First-principles data

formula; symmetry; case; theory; remark; result
Mg2Pt3O8; C2/m; at 300 K; r2SCAN meta-GGA; -; "κ_L 29 W m-1 K-1; lattice thermal conductivity without isotope scattering 30 W m-1 K-1; κ_L at 100 nm grain size 13 W m-1 K-1; thermal diffusivity of the lattice 11 mm²/s; isochoric volumetric heat capacity 2.58 MJ/(m³ K); heat-capacity-weighted anharmonic phonon linewidth as a percentage of frequency 1.0"
monoclinic SrTiGe2O7; C2, No. 5; electron carriers; r2SCAN with spin–orbit coupling; The electrons are so heavy that they may hop rather than move in bands, which the calculation assumes; "maximum PF/τ at 300 K 9.1 ×10¹⁰ W/(m K² s); maximum PF/τ at 600 K 6.5 ×10¹⁰ W/(m K² s); maximum PF/τ at 900 K 5.2 ×10¹⁰ W/(m K² s)"